Hf-terminated orthorhombic perovskite-type SrHfO3(010) with a TiN(001) overlayer was studied in r2SCAN+rVV10 (remark: this method failed a lab check: a work of adhesion's change between two substrates), where its wetting angle θ equals 53 °.
rock salt-type NbC(001) with a Tl(0001) overlayer was studied in r2SCAN+rVV10, where its wetting angle θ equals 23 °.
Within r2SCAN+rVV10, TiN(001) on MoSi2(001) (molybdenum disilicide structure) is found to have a wetting angle θ of 76 °.
Within r2SCAN+rVV10, tugarinovite-type MoO2(100) with an Al(111) overlayer (remark: this method failed its lab check) is found to have a wetting angle θ of 54 °.